Calculated properties

crystal, symmetry, theory, remark, formation energy [eV per atom]
Y2Ni3, "Cmce, orthorhombic", PBEsol, -, -0.42
TiZrBi, P4/nmm, HSE06, -, -0.19
Mg3Zn3S2Se4, Cm, HSE06, -, -1.17
La2Sb2Te3, R-3m, rVV10, -, -0.25
ordered Sn0.25Ge0.75Se0.75Te0.125S0.125, "Imm2, orthorhombic", PBEsol, -, -0.26
Pt3CuAl4, "Pmmm, orthorhombic", LDA, doubtful: it includes the strain energy of another functional's geometry, -0.78
ordered Pt3In0.5Al0.5, "P4/mmm, tetragonal", r2SCAN, -, -0.58
Al3P2As, "C2/c, monoclinic", BEEF-vdW, -, -0.26
Cu5Co3PtNi, "P4mm, tetragonal", LDA, doubtful: it includes the strain energy of another functional's geometry, 0.17
MoSn2S6, P-31m, vdW-DF, -, -0.64
HfTiVS6, P3m1, LDA, doubtful: it includes the strain energy of another functional's geometry, -1.33
WAlO4, "Cm, monoclinic", r2SCAN, -, -2.59